DFT results

## Ti4Cu3PtAl8 [I4/mmm]
r²SCAN results
energy of mixing from TiCuAl2 and TiPtAl2 in the P4/mmm structure: -15.54 meV/atom

## Ti4CuPt3Al8 [I4/mmm]
r²SCAN results
energy of mixing from TiCuAl2 and TiPtAl2 in the P4/mmm structure: -12.71 meV/atom